- gamma-CuI (F-43m): GW (G₀W₀@PBE) computed direct band gap 1.808 eV; vs observed: band gap 3.0 eV
- MoSeTe (R3m, no. 160): GW (G₀W₀@PBE) computed direct band gap 1.609 eV